Calculated properties

Compound; Symmetry; Case; Functional; Remark; Surface energy [J/m2]; measured
TiCuSiAs; P4/nmm; (111) surface; r2SCAN; -; 1.40; -
CoMn(310); Pm-3m, No. 221; -; r2SCAN; -; 2.33; -
defect chalcopyrite Ga2ZnTe4(103); -; -; r²SCAN+rVV10; -; 0.53; -
ZnBaS2(210); Pnma, No. 62; -; r2SCAN; -; 0.56; -
L21 GaFeCo2(210); -; -; r2SCAN; -; 2.45; -
CuZn2AlSe4; I-42m; (110) surface; r²SCAN+rVV10; -; 0.60; -
chalcopyrite BeSiAs2(102); -; -; r²SCAN+rVV10; -; 1.20; -
NASICON-type AgHf2P3O12(11-26); -; -; r2SCAN; perhaps lowered by a distortion; 1.10; -
SnCu2Te3(010); Imm2, No. 44; -; r²SCAN+rVV10; -; 0.44; -
ScY3O6(21-34); R-3, No. 148; -; r2SCAN; -; 1.36; -
TiW7; P4/mmm; (101) surface; r2SCAN; -; 3.74; -
ZrFe4Si2; Pnnm; (211) surface; r2SCAN; -; 2.14; -
In5P3S3; Cm; (13-3) surface; r²SCAN+rVV10; -; 0.80; -
Hf3GeO8; I-42m; (100) surface; r2SCAN; -; 1.68; -
fcc Co(211); -; -; r2SCAN; -; 2.69; Co (Fm-3m): mean surface energy = 1.95 J/m² (solid at melting point)
FeMn3Si4(10-11); R3, No. 146; -; r2SCAN; -; 1.83; -
GaNi16La2(01-12); R3m, No. 160; -; r2SCAN; -; 1.90; -
hexagonal perovskite Nb4Ba5O15(01-13); -; -; r2SCAN; -; 0.85; -
GaCo2Fe8(001); C2/m, No. 12; -; r2SCAN; -; 2.26; -
Ti5N2; C2/c; (31-1) surface; r2SCAN; -; 2.52; -
AlBaLiF6(11-1); P2_1/c, No. 14; -; r2SCAN; -; 0.56; -
CaCu6Ge2; P4/mmm; (001) surface; r2SCAN; -; 1.07; -
CrVSi4(121); P2, No. 3; -; r2SCAN; -; 1.93; -
Sn2Zn2As3N(201); C2, No. 5; -; r2SCAN; -; 0.71; -